When Ni₂Hf₃Si₃ in Cmcm ((001) biaxial strain, ε = +1.5%) is calculated with r2SCAN meta-GGA, the electronic density of states near the Fermi level (within about 0.4 eV) is 0.435 states/eV per atom.

When In₉Co₂K in P6/mmm ((101̄0) biaxial strain, ε = -1.5%) is calculated with DFT (PBEsol), the electronic density of states near the Fermi level (within about 0.4 eV) is 0.303 states/eV per atom, the strain energy Es is 3.936 meV per atom and the average in-plane stress (tensile positive) is -1.641 GPa.

We ran DFT (PBE) on HfNb2TiO8 in Cmm2 (-3% uniaxial strain along [001]) (remark: doubtful) and found that its electronic density of states near the Fermi level (within about 0.4 eV) is 0.494 states/eV per atom.

We ran DFT-LDA on W₃NbTe₈ in P6̄m2 (remark: doubtful) and found that its electronic density of states near the Fermi level (within about 0.4 eV) is 0.279 states/eV per atom.

We ran r2SCAN+rVV10 on Cu₂MgO₃ in P4mm (under an applied pressure of 6 GPa) (remark: doubtful) and found that its electronic density of states near the Fermi level (within about 0.4 eV) is 0.318 states/eV per atom.

We ran DFT-LDA on ordered Ta₀.₅Nb₀.₅N in P6̄2m and found that its electronic density of states near the Fermi level (within about 0.4 eV) is 0.095 states/eV per atom.

We ran DFT (PBE) on Mn₂Ti Laves phase and found that its electronic density of states near the Fermi level (within about 0.4 eV) is 1.320 states/eV per atom.

We ran revTPSS on W₂Ta₂Se₇Te in P1 (+0.8% strain applied along the [001] axis) (remark: doubtful: the cells may differ in a second way, such as a distortion that only some of them made, so their differences needn't come from the stated change) and found that its electronic density of states near the Fermi level (within about 0.4 eV) is 0.473 states/eV per atom.

We ran DFT (PBE) on D023 MnPd3 in I4/mmm (no spin) and found that its electronic density of states near the Fermi level (within about 0.4 eV) is 2.039 states/eV per atom and its energy referenced to the solution from a ferromagnetic initial guess is 1644 meV per Mn atom.

We ran r2SCAN meta-GGA on ordered Ge₀.₅Si₄.₅C₂ in Cm ((100) biaxial strain, ε = +1.5%) and found that its electronic density of states near the Fermi level (within about 0.4 eV) is 0.067 states/eV per atom, its strain energy Es is 6.154 meV per atom and its average in-plane stress (tensile positive) is 4.637 GPa.

We ran PBE+D3(BJ) on Cd2SbBr in P3m1 (at 4 GPa) and found that its electronic density of states near the Fermi level (within about 0.4 eV) is 0.216 states/eV per atom.

When ordered CuS₀.₅Se₀.₅ in P3m1 (-1.5% axial strain along [112̄0] at fixed cross-section) is calculated with rev-vdW-DF2, the electronic density of states near the Fermi level (within about 0.4 eV) is 0.323 states/eV per atom, the strain energy Es is 1.661 meV per atom and the axial stress under uniaxial loading (tensile positive) is -1.811 GPa.